a free-standing (100) film of 6 cation layers cut from non-polar orthorhombic (Pbcn) ZrO2, indexed on a 5.0 × 5.6 × 5.2 Å cell, at -1.5% biaxial strain, bare
functional: r2SCAN+rVV10
remark: not checked against measurements; the Pbcn crystal isn't quite a minimum; the film left that phase as it relaxed, and what it became depends on the search
mean cation Bader charge in cation layer 1 (counted from the surface, mean of both faces): 2.58 e
mean cation Bader charge in cation layer 2 (counted from the surface, mean of both faces): 2.66 e
mean cation Bader charge in cation layer 3 (counted from the surface, mean of both faces): 2.67 e

a free-standing (112) film of 6 cation layers cut from tetragonal (P42/nmc) Hf0.5Zr0.5O2, indexed on a 3.6 × 3.6 × 5.2 Å cell, Hf and Zr in alternate planes, bare
functional: r2SCAN+rVV10
remark: not checked against measurements; the film left that phase as it relaxed, and what it became depends on the search
mean cation Bader charge in cation layer 1 (counted from the surface, mean of both faces): 2.59 e
mean cation Bader charge in cation layer 2 (counted from the surface, mean of both faces): 2.65 e
mean cation Bader charge in cation layer 3 (counted from the surface, mean of both faces): 2.67 e